| compound | symmetry | system | theory | remark | result |
|---|---|---|---|---|---|
| Cu2 S4 Si1 Zn1 | Pc | - | DFT-r2SCAN | signs depend on the cell's orientation | piezoelectric constant e11 -0.19 C/m2; piezoelectric constant e12 0.13 C/m2; piezoelectric constant e13 0.14 C/m2; piezoelectric constant e15 0.00 C/m2; piezoelectric constant e24 -0.02 C/m2; piezoelectric constant e26 0.08 C/m2 |
| Al1 Ca2 Rh2 | Immm | - | DFT-r2SCAN | - | T_c assuming an effective Coulomb repulsion μ* of 0.10 0.00 K; T_c assuming an effective Coulomb repulsion μ* of 0.16 0.00 K |
| N6 Zn1 | P2_1/c | free holes | HSE06+SOC | - | S (600 K, doping 1e+18 cm⁻³) 756 μV/K; S (600 K, doping 1e+19 cm⁻³) 558 μV/K; S (600 K, doping 1e+20 cm⁻³) 360 μV/K; S (600 K, doping 1e+21 cm⁻³) 167 μV/K |
| Hf3 N4 Ti1 | Pm-3m | - | DFT-r2SCAN | - | zero-point lattice expansion ΔV/V 0.56 % of volume; average atomic volume at 300 K 11.26 Å³/atom; ρ(300 K) 11.79 g cm⁻³; static-lattice bulk modulus 271 GPa; bulk modulus of elasticity at 0 K 266 GPa; bulk modulus of elasticity at 300 K 263 GPa |